According to PBEsol, La4Mn3O12 in I4/m has a crystallographic density D$_x$ of 6.89 g/cm³.
At the r2SCAN level, CsAu$_2$As in P4/nmm shows a crystallographic density D$_x$ of 8.14 g/cm³, a formation energy with respect to competing phases of 21 meV atom⁻¹ and a cohesive energy (E$_{coh}$) of 3.03 eV atom⁻¹.
At the r²SCAN+U level, O3-NaTiO$_2$ shows a crystallographic density D$_x$ of 3.87 g/cm³ and a formation energy with respect to competing phases of -45 meV atom⁻¹.
At the r2SCAN level, NaNiSn in P2$_1$/c shows a crystallographic density D$_x$ of 5.06 g/cm³, a formation energy with respect to competing phases of 207 meV atom⁻¹, a cohesive energy (E$_{coh}$) of 3.01 eV atom⁻¹ and a Fermi-level density of states of 0.40 per eV per atom.
According to r2SCAN, NaGeReO$_6$ in P312 has a crystallographic density D$_x$ of 5.62 g/cm³, a formation energy with respect to competing phases of 194 meV atom⁻¹ and a cohesive energy (E$_{coh}$) of 5.02 eV atom⁻¹.
According to r²SCAN+rVV10, LaMoF$_7$ in Pmmn has a crystallographic density D$_x$ of 5.06 g/cm³ and a cohesive energy (E$_{coh}$) of 5.32 eV atom⁻¹.
According to r2SCAN, KSnAs in P6$_3$mc has a crystallographic density D$_x$ of 4.03 g/cm³ and a cohesive energy (E$_{coh}$) of 2.80 eV atom⁻¹.
According to PBE, zircon-type NdCrO$_4$ has a crystallographic density D$_x$ of 4.91 g/cm³, a formation energy with respect to competing phases of -45 meV atom⁻¹ and a Fermi-level density of states of 0.84 per eV per atom.